TiTaIr2 (P4/mmm), substitutional Nb on the Ta site (Nb_Ta), 1 out of 8 by HISS → density of states within about 0.4 eV of the Fermi level 0.200 states/eV per atom
KZnSb (P-6m2), neutral K-site vacancy (V_K), 24-atom cell, μ_i = μ_i(pure element) by DFT (r2SCAN) (remark: doubtful) → defect formation energy 2.19 eV
HfZrPt2GaBi (I-4) by hybrid DFT (HSE06) → mean electron mass 0.68 electron masses
Pd2CuAl4 (P4/mmm) by HISS → density of states within about 0.4 eV of the Fermi level 0.247 states/eV per atom
Mo2S3Se (R3m), neutral S-on-Se antisite (S_Se) (site 1 of 2), simulation box of 36 atoms by r2SCAN+D3(BJ) → mean outward shift of the defect site's first shell of neighbours -0.035 Å, largest shift of a host atom 0.038 Å
CrPtNi3 (C2/m) by DFT (PBEsol) → lowest optical phonon at the zone centre (negative if imaginary) 96.32 cm⁻¹
SiSb2Te4 (R-3m), 2D sheet, layer number N = 1 by rev-vdW-DF2 → mean electron mass 0.09 electron masses
Ti2GaN MAX phase, substitutional Si on the Ga site (Si_Ga), 1 out of 8 by DFT (PBEsol) → density of states within about 0.4 eV of the Fermi level 0.429 states/eV per atom
Ti8CO4 (P-4m2), neutral Ti-site vacancy (V_Ti) (next to 3 O), simulation box of 26 atoms by GFN1-xTB (tight binding) → density of states within about 0.4 eV of the Fermi level 2.237 states/eV per atom
yttrium iodide (R-3), 2D sheet, 2-layer-thick film by r2SCAN+D3(BJ) → electron affinity 3.49 eV
ZrTa2Fe3 (P4/mmm), (110) slab, slab thickness = 8.6 Å by DFT (r2SCAN) → net moment 0.46 μB per atom
CaCr2Se4 (P2/m) by B3PW91 → calculated widest gap near the Fermi level 1.420 eV, calculated gap between filled and empty levels 1.420 eV, largest spin moment on one atom 3.162 μB
TaMoN (P4/nmm), substitutional Mn on the Ta site (Mn_Ta), 1 out of 8 by WC (remark: doubtful: it includes the strain energy of another functional's geometry) → substitution energy 2.11 eV
Pt4Pd3Ni (C2/m), neutral Pd vacancy (next to 2 Ni, 2 Pd and 8 Pt), 32-atom cell by DFT (r2SCAN) → mean outward shift of the defect site's first shell of neighbours -0.059 Å, largest shift of a host atom 0.100 Å
Lu2CAt2 (P-3m1), 2D sheet, layer number N = 1 by HSE06+D3 → ionization potential 4.70 eV
Cs2CrF6, (110) film, about 13 Å thick, with Br for the outermost F by hybrid DFT (HSE06) → density of states within about 0.2 eV of the Fermi level 0.066 states/eV per atom, spin polarisation near the Fermi level 39.70 %, largest spin moment on one atom 2.444 μB
TiPt9Pd2 (P4/mmm), neutral Pt-site vacancy (V_Pt) (site 1 of 4), simulation box of 24 atoms by BEEF-vdW → density of states within about 0.4 eV of the Fermi level 1.104 states/eV per atom
Ga4NP2As (Pm), Se substituting for N, 1 in 4 by PET-OMAD-S (machine-learned potential) → substitution energy -1.12 eV
Ni3Si4 (R-3m), substitutional Ge on the Si site (Ge_Si) (6-fold site), 1 out of 16 by DFT-LDA (remark: doubtful: it includes the strain energy of another functional's geometry) → substitution energy 0.34 eV
C11b Cr2Al (I4/mmm), In substituting for Al, 1 in 9 by hybrid DFT (HSE06) → substitution energy 1.56 eV
Zr4ZnIn (C2/m), (010) slab, slab thickness = 7.8 Å by HISS (remark: doubtful: it includes the strain energy of another functional's geometry) → surface energy 1.70 J/m²
TiAl2 (Pmmn), (100) slab, slab thickness = 7.7 Å by DFT-LDA → density of states within about 0.2 eV of the Fermi level 0.912 states/eV per atom
CaMg3Ti4O12 (Pm) by BEEF-vdW → energy of formation -3.00 eV per atom
SrO (P63/mmc), (10-11) surface, 6.0 Å film by rMS-RPBEl (remark: doubtful: it includes the strain energy of another functional's geometry) → surface energy 0.87 J/m²